DFT results

| Crystal | Space group | System | Method | Remark | Result |
|---|---|---|---|---|---|
| SnZrCl6 | R-3 | neutral Sn-on-Zr antisite, 32-atom cell, from the pure elements | HSE06 | doubtful: it includes the strain energy of another functional's geometry | formation energy E_f 4.99 eV |
| BaHgKSb | F-43m | (110) face, film thickness 8.7 Å | HSE06 | - | electron affinity χ 2.47 eV |